Calculated properties

At the r²SCAN+U level, KCeIn2Br6 (R3) shows an enthalpy of formation of -1.58 eV/atom.

At the r²SCAN+rVV10 level, monoclinic At₂Cl (No. 5) shows an enthalpy of formation of -0.21 eV/atom.

According to r2SCAN, ScNi2Ge2 (P4/nmm) has an enthalpy of formation of -0.59 eV/atom.

According to r2SCAN, PbGaF5 (C2/c) has an enthalpy of formation of -2.75 eV/atom.